Calculated properties

Q: What does r2SCAN give for the (As_Si + B_Si) complex in alpha-quartz silica (charge 0, C1 symmetry, local vibrational mode: the highest of 3, in a phonon gap) (remark: the structure may be metastable in r2SCAN)?
A: The squared amplitude of the normalized mass-weighted eigenvector on an As atom close to the defect is 0.05, the fraction of the mode's kinetic energy on an O atom 1.42 Å from the defect's B (3rd largest fraction among 3 such atoms) is 0.03 and the vibration angle of the defect's B atom with respect to the c-axis is 63 °.

Task: estimate the r2SCAN result for the (Se_Si + Cl_i) complex in c-silicon (charge +1, Cs symmetry, local vibrational mode: the only one, mainly a stretch of Si-Cl).
Answer: fraction of the mode's kinetic energy localized on the defect's Cl atom 0.46, kinetic energy fraction of the mode localized on a Si neighbor at 2.05 Å from the defect Cl 0.43 and tilt of the defect Cl atom's oscillation direction away from ⟨111⟩ 7 °

Task: estimate the r2SCAN result for the (Mn_Ga + H_i) complex in alpha-gallium nitride (charge +1, Cs symmetry, local vibrational mode: the 2nd highest of 4, a bend or wag of H across its bond to N) (remark: may lie within the host's longitudinal optical band).
Answer: fraction of the mode's kinetic energy localized on the defect's H atom 0.52, squared amplitude of the normalised mass-weighted eigenvector on one N atom at a distance of 1.02 Å from the defect H 0.24, modal KE fraction (nearby N, higher value of 2) 0.04, fractional contribution of a nearby nitrogen atom to the kinetic energy of the mode (lesser of 2 such contributions) 0.03 and vibration angle of the defect's H atom with respect to the c-axis 84 °

Task: estimate the r2SCAN result for the (S_C + O_i) complex in 4H-silicon carbide (4H polytype, charge 0, Cs symmetry, local vibrational mode: the 2nd highest of 2, in a phonon gap) (remark: the structure may be metastable in r2SCAN).
Answer: fraction of the mode's kinetic energy localized on the defect's O atom 0.27, modal KE fraction (nearby C, higher value of 2) 0.11, fractional contribution of a nearby carbon atom to the kinetic energy of the mode (lesser of 2 such contributions) 0.10, kinetic energy fraction of the mode localized on a Si neighbor at 1.73 Å from the defect O 0.05, kinetic energy fraction of the mode localized on a Si neighbor at 1.74 Å from the defect O 0.05 and kinetic energy fraction of the mode localized on a Si neighbor at 1.76 Å from the defect O 0.03

Q: What does r2SCAN give for the (N_O + H_i) complex in m-hafnium oxide (charge +2, at a 3-fold site of O, C1 symmetry, local vibrational mode: the 2nd highest of 3, a bend or wag of H across its bond to N)?
A: The fraction of the mode's kinetic energy localized on the defect's H atom is 0.92, the fraction of the mode's kinetic energy localized on the defect's N atom is 0.04 and the squared amplitude of the normalised mass-weighted eigenvector on one O atom at a distance of 1.49 Å from the defect N is 0.04.

Task: estimate the r2SCAN result for the (C_O + V_O) complex in alpha-alumina (space group R-3c) (charge 0, C1 symmetry, local vibrational mode: the 2nd highest of 2, mainly a stretch of Al-C) (remark: may lie within the host's longitudinal optical band).
Answer: fraction of the mode's kinetic energy localized on the defect's C atom 0.59, squared amplitude of the normalised mass-weighted eigenvector on one Al atom at a distance of 1.88 Å from the defect C 0.13 and vibration angle of the defect's C atom with respect to the c-axis 51 °

Q: What does r2SCAN give for B on Si's site in beta-Si3N4 (space group P63/m) (charge -1, Cs symmetry, local vibrational mode: the 2nd highest of 3, mostly of atoms other than the defect's B, in a phonon gap)?
A: The fraction of the mode's kinetic energy on a nearby Si atom (3rd largest contribution among 5 such atoms) is 0.06, the normalized kinetic energy distribution (KED) weight of the Si atom contributing 4th most to the mode out of 5 nearby is 0.03 and the normalized kinetic energy distribution (KED) weight of the Si atom contributing 5th most to the mode out of 5 nearby is 0.02.